First-principles data

r2SCAN+rVV10 gives a SnS-type SnGeSSe monolayer with Ge and S on top and Sn and Se on the bottom (single-domain polarization reversal in a frozen cell, reaction coordinate s = path length in all-atom coordinates) (remark: not checked against measurements) an energy at a distance of 1.6 Å along the path minus the initial energy of 188.5 meV per 4-atom cell, an energy at a distance of 1.78 Å along the path minus the initial energy of 58.7 meV per 4-atom cell and an energy at a distance of 1.99 Å along the path minus the initial energy of 0.0 meV per 4-atom cell.